Computed values

Compound	System	Method	Remark	Result
N + V system (two neutral atoms in free space)	lowest electronic state found, head-on collision, by centre-of-mass energy	scalar-relativistic LDA	not checked against measurements	distance of closest approach (at 1 eV) 1.143 Å; distance of closest approach (at 3 eV) 1.110 Å; distance of closest approach (at 10 eV) 1.024 Å; distance of closest approach (at 30 eV) 0.891 Å; distance of closest approach (at 100 eV) 0.711 Å; distance of closest approach (at 300 eV) 0.539 Å
C + O system (two neutral atoms in free space)	lowest electronic state found, head-on collision, by centre-of-mass energy	scalar-relativistic PBE0	not checked against measurements	distance of closest approach (at 1 eV) 0.824 Å; distance of closest approach (at 3 eV) 0.808 Å; distance of closest approach (at 10 eV) 0.762 Å; distance of closest approach (at 30 eV) 0.679 Å; distance of closest approach (at 100 eV) 0.542 Å; distance of closest approach (at 300 eV) 0.3822 Å
Na + Sb system (two neutral atoms in free space)	lowest electronic state found, head-on collision, by centre-of-mass energy	scalar-relativistic PBE0	not checked against measurements	distance of closest approach (at 1 eV) 2.129 Å; distance of closest approach (at 3 eV) 1.937 Å; distance of closest approach (at 10 eV) 1.600 Å; distance of closest approach (at 30 eV) 1.281 Å; distance of closest approach (at 100 eV) 0.995 Å; distance of closest approach (at 300 eV) 0.756 Å
pair of neutral Zr atoms in vacuum	lowest electronic state found, head-on collision, by centre-of-mass energy	scalar-relativistic PBE0	not checked against measurements	distance of closest approach (at 1000 eV) 0.652 Å; distance of closest approach (at 3000 eV) 0.4659 Å
Ne + Zn system (two neutral atoms in free space)	lowest electronic state found, head-on collision, by centre-of-mass energy	scalar-relativistic Hartree-Fock	not checked against measurements	distance of closest approach (at 1 eV) 2.066 Å; distance of closest approach (at 3 eV) 1.666 Å; distance of closest approach (at 10 eV) 1.340 Å; distance of closest approach (at 30 eV) 1.100 Å; distance of closest approach (at 100 eV) 0.855 Å; distance of closest approach (at 300 eV) 0.623 Å
Co + Sb system (two neutral atoms in free space)	lowest electronic state found, head-on collision, by centre-of-mass energy	scalar-relativistic Hartree-Fock	not checked against measurements	distance of closest approach (at 3 eV) 2.030 Å; distance of closest approach (at 10 eV) 1.707 Å; distance of closest approach (at 30 eV) 1.413 Å; distance of closest approach (at 100 eV) 1.118 Å; distance of closest approach (at 300 eV) 0.866 Å; distance of closest approach (at 1000 eV) 0.620 Å
an isolated pair of neutral Ir and Tl atoms	lowest electronic state found, head-on collision, by centre-of-mass energy	scalar-relativistic Hartree-Fock	not checked against measurements; lacks spin-orbit coupling, which matters here	distance of closest approach (at 1 eV) 2.243 Å; distance of closest approach (at 3 eV) 2.112 Å; distance of closest approach (at 10 eV) 1.860 Å; distance of closest approach (at 30 eV) 1.603 Å; distance of closest approach (at 100 eV) 1.305 Å
an isolated pair of neutral Ca and Br atoms	lowest electronic state found, head-on collision, by centre-of-mass energy	scalar-relativistic r2SCAN	not checked against measurements	distance of closest approach (at 1 eV) 1.876 Å; distance of closest approach (at 3 eV) 1.800 Å; distance of closest approach (at 10 eV) 1.625 Å; distance of closest approach (at 30 eV) 1.376 Å; distance of closest approach (at 100 eV) 1.058 Å; distance of closest approach (at 300 eV) 0.792 Å
Cu + Se system (two neutral atoms in free space)	lowest electronic state found, head-on collision, by centre-of-mass energy	scalar-relativistic MP2	not checked against measurements	distance of closest approach (at 1 eV) 1.648 Å; distance of closest approach (at 3 eV) 1.575 Å; distance of closest approach (at 10 eV) 1.428 Å; distance of closest approach (at 30 eV) 1.234 Å; distance of closest approach (at 100 eV) 0.996 Å
an isolated pair of neutral Rb and Zr atoms	lowest electronic state found, head-on collision, by centre-of-mass energy	scalar-relativistic Hartree-Fock	not checked against measurements	distance of closest approach (at 1 eV) 2.726 Å; distance of closest approach (at 3 eV) 2.279 Å; distance of closest approach (at 10 eV) 1.873 Å; distance of closest approach (at 30 eV) 1.540 Å; distance of closest approach (at 100 eV) 1.196 Å; distance of closest approach (at 300 eV) 0.909 Å
Sc + Zn system (two neutral atoms in free space)	lowest electronic state found, head-on collision, by centre-of-mass energy	scalar-relativistic LDA	not checked against measurements	distance of closest approach (at 1 eV) 1.993 Å; distance of closest approach (at 3 eV) 1.794 Å; distance of closest approach (at 10 eV) 1.510 Å; distance of closest approach (at 30 eV) 1.239 Å; distance of closest approach (at 100 eV) 0.961 Å; distance of closest approach (at 300 eV) 0.722 Å
Ga + Y system (two neutral atoms in free space)	lowest electronic state found, head-on collision, by centre-of-mass energy	scalar-relativistic LDA	not checked against measurements	distance of closest approach (at 1000 eV) 0.609 Å; distance of closest approach (at 3000 eV) 0.428 Å
an isolated pair of neutral F and Hf atoms	lowest electronic state found, head-on collision, by centre-of-mass energy	scalar-relativistic PBE0	not checked against measurements	distance of closest approach (at 300 eV) 0.690 Å; distance of closest approach (at 1000 eV) 0.4901 Å; distance of closest approach (at 3000 eV) 0.3353 Å
Ti + W system (two neutral atoms in free space)	lowest electronic state found, head-on collision, by centre-of-mass energy	scalar-relativistic MP2	not checked against measurements; lacks spin-orbit coupling, which matters here	distance of closest approach (at 100 eV) 1.034 Å
Cl + Y system (two neutral atoms in free space)	lowest electronic state found, head-on collision, by centre-of-mass energy	scalar-relativistic CCSD(T)	not checked against measurements	distance of closest approach (at 3000 eV) 0.3659 Å
Ti + Ta system (two neutral atoms in free space)	lowest electronic state found, head-on collision, by centre-of-mass energy	scalar-relativistic LDA	not checked against measurements	distance of closest approach (at 300 eV) 0.832 Å; distance of closest approach (at 1000 eV) 0.616 Å; distance of closest approach (at 3000 eV) 0.4422 Å